{"compound": "(10-17)-oriented rhombohedral Bi₄Te₃S₃ surface", "space_group": "R3m", "method": "r2SCAN+D4", "surface energy [J/m²]": 0.46}
{"compound": "Ca3SbN", "space_group": "Pm-3m", "system": "(211) surface", "method": "r2SCAN+rVV10", "surface energy [J/m²]": 1.21}